| compound | system | method | remark | result |
|---|---|---|---|---|
| 4-atom Sn nanocluster on ML h-BN | lowest-energy 2D structure, lying flat | r2SCAN+rVV10 | - | shortest Sn-Sn distance within the cluster 2.82 Å; shortest distance to a surface N atom 3.37 Å; net Bader charge on the cluster 0.07 e; net Hirshfeld spin moment on the cluster 0.0 μB; adhesion energy against the free cluster frozen in this shape (positive if bound) 0.75 eV |
| 6-atom Sn nanocluster on the CH<sub>3</sub>-capped Si(111) surface, one CH<sub>3</sub> per top Si atom | lowest-energy 2D structure, lying flat | r2SCAN+rVV10 | - | shortest Sn-Sn distance within the cluster 2.72 Å; shortest distance to a surface H atom 3.16 Å; net Bader charge on the cluster 0.08 e; net Hirshfeld spin moment on the cluster 0.0 μB; adhesion energy against the free cluster frozen in this shape (positive if bound) 0.75 eV |
| a 6-atom Sn cluster on bare C54-TiSi2(001) | lowest heaped or upright form | r2SCAN+rVV10 | the thin slab distorts; the surface is metastable, as it has a lower form | shortest Sn-Sn distance within the cluster 2.95 Å; shortest distance to a surface Si atom 2.65 Å; net Bader charge on the cluster -0.32 e; net Hirshfeld spin moment on the cluster 0.0 μB; adhesion energy against the free cluster frozen in this shape (positive if bound) 9.88 eV |